{"formula": "defect chalcopyrite CdAl2Te4", "sg": "I-4, No. 82", "case": "Cd antisite on the Al site, site 2c at 0 0.5 0.25, in the growth that favours it most", "xc": "r²SCAN+rVV10 with HSE06 band edges", "remark": "further charges may be stable", "formation energy with Fermi level at valence band top (charge 0) [eV]": 0.89, "formation energy with Fermi level at valence band top (charge -1) [eV]": 1.34}
{"formula": "monoclinic indium monoselenide", "sg": "C2/m, No. 12", "case": "substitutional I impurity at the Se site, in the growth that favours it most", "xc": "r²SCAN+rVV10 with HSE06 band edges", "formation energy with Fermi level at valence band top (charge +1) [eV]": -0.25, "formation energy with Fermi level at valence band top (charge 0) [eV]": 1.31}